[r2SCAN+rVV10] freestanding HfO₂ membrane with (011) faces and 8 cation layers, derived from the polar oIII polymorph (Pca2_1), top and bottom surfaces each with 3 adsorbed HCl per 37 Å² cell, polar direction c (remark: not checked against measurements): total energy of the corresponding bulk phase relative to the bulk m-phase (P21/c) = 44.8 meV per cation